Simulation summary

We ran DFT-r2SCAN on Li6LaPd2 (space group P4/mmm, #123) and found that its ΔHf is -0.31 eV per atom. We ran r2SCAN+rVV10 on mercury(II) sulfide (HgS) (space group Fddd, #70) and found that its ΔHf is -0.04 eV per atom. Experimentally, HgS (α, P3121) has a formation enthalpy of -0.301 eV/atom. We ran r2SCAN+U on Ba4FeRe2O12 (space group C2/m, #12) and found that its ΔHf is -2.60 eV per atom. When CdGa2SiO6 (space group C2/c, #15) is calculated with DFT-r2SCAN, the ΔHf is -2.15 eV per atom. When La4N (space group Pm-3m, #221) is calculated with r2SCAN+rVV10, the ΔHf is -0.57 eV per atom. We ran DFT-r2SCAN on Pb2LaF11 (space group Ibam, #72) and found that its ΔHf is -2.75 eV per atom. When C12H11BrN2O2S (space group P-1, #2) is calculated with r2SCAN+rVV10, the ΔHf is -0.22 eV per atom. When rock-salt ytterbium(II) telluride is calculated with r2SCAN+rVV10, the ΔHf is -1.84 eV per atom.